First-principles data

SCAN predicts that HfO6Sr2Ti (Pmm2) (remark: doubtful: it includes the strain energy of another functional's geometry) has a ΔEf of -3.62 eV/atom. PBE+SOC predicts that Ag3Ga3Sn2 (Pmm2) (remark: doubtful: it includes the strain energy of another functional's geometry) has a ΔEf of 0.05 eV/atom. SevenNet-0 (machine-learned potential) gives GeNi3Pt3Si5 (Pm) a ΔEf of -0.48 eV/atom. DFT (LDA) predicts that CuNaNbO6Ta (R3) has a ΔEf of -2.54 eV/atom.